Calculated properties

[r²SCAN+rVV10] clean TiN(100), reaction WF5* → WF4* + F* (further dissociation; following WF6 → WF5* + F*; the grafted W is bonded to one N of the surface), in-plane supercell area 1.16 nm² (remark: its electronic state is in doubt): d(W–F) at the TS (bond cleaved) = 2.97 Å, lower bound on the imaginary vibrational wavenumber of the transition state = 142 cm⁻¹